Formula	Space group	Method	Remark	Energy of mixing ΔE_mix (reference states: MoPt2Se5Te and MoPt2S5Te, both in space group Cm) [meV atom⁻¹]
Pt2MoSe2S3Te	No. 1	DFT-r2SCAN	doubtful: it includes the strain energy of another functional's geometry	-1.075
Pt2MoSe4STe	No. 1	r²SCAN+rVV10	-	-0.679
Pt2MoSeS4Te	No. 1	rev-vdW-DF2	-	-4.423